Compound; Space group; System; Functional; Remark; Result; measured
Cs2NaIrCl6; Fm-3m; -0.8% uniaxial strain along [110]; r²SCAN; -; "mass density 4.216 g cm⁻³; mean nearest-neighbor separation 2.660 Å; distance from cesium to the closest atom in its first coordination shell 3.624 Å; maximum first-shell bond length around cesium 3.661 Å; average Poisson strain 0.212 %"; -
tetragonal Li2CsF3; I4/mmm, No. 139; -; r²SCAN; -; "mass density 4.199 g cm⁻³; mean nearest-neighbor separation 2.128 Å; cell parameter a 4.009 Å; length of lattice vector c 10.03 Å; average nearest-neighbor distance at the 22-coordinate Cs site 3.209 Å"; -
rhombohedral Au8SeF6; R-3, No. 148; -; r²SCAN; doubtful: two programs disagree under PBEsol; "mass density 12.20 g cm⁻³; mean nearest-neighbor separation 2.304 Å; length of lattice vector c 12.94 Å"; -
orthorhombic ordered Ta1.5Nb1.5Ir; Pmm2, No. 25; -; r²SCAN; -; "mass density 14.71 g cm⁻³; mean nearest-neighbor separation 2.642 Å; cell parameter a 5.120 Å; b 5.170 Å; length of lattice vector c 5.145 Å; average nearest-neighbor distance at the 14-coordinate Ta site 2.988 Å"; -
tetragonal Ge2Sn; P4/nmm, No. 129; -; PBEsol; -; "mass density 6.769 g cm⁻³; mean nearest-neighbor separation 2.910 Å; cell parameter a 4.088 Å; length of lattice vector c 7.749 Å; average distance from the Ge site to its first coordination shell 3.008 Å"; -
orthorhombic PdCa2O4; Cmmm, No. 65; -; HSE06; -; "mass density 4.164 g cm⁻³; mean nearest-neighbor separation 2.121 Å; cell parameter a 6.816 Å; b 9.199 Å; length of lattice vector c 3.187 Å; average nearest-neighbor distance at the 6-coordinate Ca site 2.346 Å"; -
cubic V8N; Fm-3m, No. 225; -; r²SCAN; -; "mass density 6.104 g cm⁻³; mean nearest-neighbor separation 2.130 Å; cell parameter a 7.712 Å; average distance from the V site to its first coordination shell 2.573 Å"; -
orthorhombic MoSnGe2; Pmc21, No. 26; -; r²SCAN; -; "mass density 7.283 g cm⁻³; mean nearest-neighbor separation 2.560 Å; cell parameter a 3.607 Å; b 8.326 Å; length of lattice vector c 5.465 Å; average nearest-neighbor distance at the 4-coordinate Mo site 2.598 Å"; -
orthorhombic AgK2As; Cmcm, No. 63; -; r²SCAN; -; "mass density 3.646 g cm⁻³; mean nearest-neighbor separation 2.977 Å; cell parameter a 9.989 Å; b 7.919 Å; length of lattice vector c 6.011 Å; average nearest-neighbor distance around K (CN = 15) 3.725 Å"; -
Ba3TaNbO8; R3m; -; r²SCAN; -; "mass density 5.955 g cm⁻³; mean nearest-neighbor separation 2.030 Å; cell parameter a 6.068 Å; length of lattice vector c 21.35 Å; average nearest-neighbor distance around Nb (CN = 4) 1.849 Å; average nearest-neighbor distance around Ta (CN = 4) 1.850 Å"; -
hawleyite (CdS); -; (110) in-plane biaxial strain of -1%; r²SCAN; -; "mass density 4.757 g cm⁻³; mean nearest-neighbor separation 2.538 Å; distance from cadmium to the closest atom in its first coordination shell 2.538 Å; maximum first-shell bond length around cadmium 2.541 Å; lattice strain perpendicular to the (110) planes 1.056 %"; unstrained CdS (cubic, F-43m): density 4.82 g/cm³
hexagonal Zn2Ti; P-62m, No. 189; -; r²SCAN; -; "mass density 6.696 g cm⁻³; mean nearest-neighbor separation 2.585 Å; cell parameter a 7.137 Å; length of lattice vector c 3.013 Å; average nearest-neighbor distance at the 11-coordinate Ti site 2.786 Å"; -
monoclinic SnSiS2Se2; C2, No. 5; -; r²SCAN; -; "mass density 3.704 g cm⁻³; mean nearest-neighbor separation 2.231 Å; cell parameter a 8.311 Å; b 9.490 Å; length of lattice vector c 5.804 Å; conventional unit cell angle β 133.7 °"; -
cubic HfO2; -; -; r²SCAN; doubtful; "mass density 10.80 g cm⁻³; mean nearest-neighbor separation 2.190 Å; cell parameter a 5.059 Å; average nearest-neighbor distance at the 8-coordinate Hf site 2.190 Å"; density 10.43 g/cm³ (cubic), a = 5.08 Å (cubic fluorite)
Ta4SiC; P2/m; -; r²SCAN; -; "mass density 13.29 g cm⁻³; mean nearest-neighbor separation 2.256 Å; average nearest-neighbor distance around C (CN = 6) 2.229 Å; average nearest-neighbor distance around Si (CN = 6) 2.454 Å"; -
orthorhombic HfSn2SiO8; Cmm2, No. 35; -; r²SCAN; -; "mass density 7.167 g cm⁻³; mean nearest-neighbor separation 1.905 Å; cell parameter a 6.546 Å; b 6.570 Å; length of lattice vector c 6.164 Å; average nearest-neighbor distance at the 6-coordinate Hf site 2.067 Å"; -
tetragonal PbCdAs2; P-4m2, No. 115; -; r²SCAN; -; "mass density 6.490 g cm⁻³; mean nearest-neighbor separation 2.669 Å; cell parameter a 4.404 Å; length of lattice vector c 6.192 Å; average nearest-neighbor distance at the 4-coordinate Pb site 2.740 Å"; -
monoclinic La8SeO3; Cm, No. 8; -; r²SCAN; -; "mass density 6.098 g cm⁻³; mean nearest-neighbor separation 2.595 Å; cell parameter a 26.04 Å; b 3.824 Å; length of lattice vector c 6.901 Å; conventional unit cell angle β 101.1 °"; -
tetragonal Ag4Ti3Sc; I4mm, No. 107; -; r²SCAN; -; "mass density 7.317 g cm⁻³; mean nearest-neighbor separation 2.803 Å; cell parameter a 4.684 Å; length of lattice vector c 12.82 Å; average nearest-neighbor distance at the 14-coordinate Ti site 3.031 Å"; -
tetragonal In2CdSiN4; I-42m, No. 121; -; r²SCAN; -; "mass density 6.505 g cm⁻³; mean nearest-neighbor separation 1.922 Å; cell parameter a 4.918 Å; length of lattice vector c 8.995 Å; average nearest-neighbor distance at the 4-coordinate Si site 1.757 Å"; -
tetragonal InSrLa2; P4/mmm, No. 123; -; r²SCAN; -; "mass density 5.442 g cm⁻³; mean nearest-neighbor separation 3.412 Å; cell parameter a 4.316 Å; length of lattice vector c 7.867 Å; average nearest-neighbor distance at the 13-coordinate La site 3.815 Å"; -
trigonal MgCsSbCl6; P312, No. 149; -; r²SCAN; -; "mass density 2.650 g cm⁻³; mean nearest-neighbor separation 2.644 Å; cell parameter a 6.745 Å; length of lattice vector c 7.821 Å; average nearest-neighbor distance at the 6-coordinate Mg site 2.520 Å"; -
Cd2BiSbO6; R-3; -; HSE06; -; "mass density 7.915 g cm⁻³; mean nearest-neighbor separation 2.069 Å; cell parameter a 5.750 Å; length of lattice vector c 14.32 Å; average nearest-neighbor distance at the 6-coordinate Cd site 2.408 Å"; -
hexagonal InIr5; P-62m, No. 189; -; r²SCAN; -; "mass density 19.54 g cm⁻³; mean nearest-neighbor separation 2.700 Å; cell parameter a 4.833 Å; length of lattice vector c 4.520 Å; average nearest-neighbor distance at the 12-coordinate Ir site 2.778 Å"; -
tetragonal ordered Hf0.5Zr1.5Cu; P4mm, No. 99; -; r²SCAN; -; "mass density 8.384 g cm⁻³; mean nearest-neighbor separation 2.838 Å; cell parameter a 3.200 Å; length of lattice vector c 11.20 Å; average nearest-neighbor distance at the 12-coordinate Cu site 2.966 Å"; -
TiNbGa2; P4/mmm; -; r²SCAN; -; "mass density 7.349 g cm⁻³; mean nearest-neighbor separation 2.805 Å; cell parameter a 3.966 Å; length of lattice vector c 4.025 Å; average nearest-neighbor distance at the 12-coordinate Ga site 2.818 Å"; -
orthorhombic HgLaS2; Pmma, No. 51; -; r²SCAN; -; "mass density 6.600 g cm⁻³; mean nearest-neighbor separation 2.784 Å; cell parameter a 6.023 Å; b 5.718 Å; length of lattice vector c 5.898 Å; average nearest-neighbor distance at the 2-coordinate Hg site 2.646 Å"; -
Ba2ScZrO6; Fm-3m; -; r²SCAN; -; "mass density 5.682 g cm⁻³; mean nearest-neighbor separation 2.270 Å; cell parameter a 8.399 Å; average nearest-neighbor distance at the 6-coordinate Zr site 2.093 Å"; -
In2AlN2Sb; P3m1; -; r²SCAN; -; "mass density 5.885 g cm⁻³; mean nearest-neighbor separation 2.143 Å; cell parameter a 3.485 Å; length of lattice vector c 21.80 Å; average nearest-neighbor distance at the 4-coordinate Sb site 2.996 Å"; -
Al4ZnGa; P4/mmm; -; r²SCAN; -; "mass density 4.248 g cm⁻³; mean nearest-neighbor separation 2.796 Å; cell parameter a 2.834 Å; length of lattice vector c 11.83 Å; average distance from the Al site to its first coordination shell 2.860 Å"; -
orthorhombic HgCd2BeSe4; Pmm2, No. 25; -; r²SCAN; -; "mass density 6.088 g cm⁻³; mean nearest-neighbor separation 2.453 Å; cell parameter a 4.117 Å; b 8.329 Å; length of lattice vector c 5.969 Å; average nearest-neighbor distance at the 4-coordinate Be site 2.303 Å"; -
orthorhombic AuRb2Cs2I2Br; Cmmm, No. 65; -; r²SCAN; -; "mass density 3.975 g cm⁻³; mean nearest-neighbor separation 3.667 Å; cell parameter a 10.38 Å; b 15.01 Å; length of lattice vector c 5.184 Å; average nearest-neighbor distance around Br (CN = 6) 3.680 Å"; -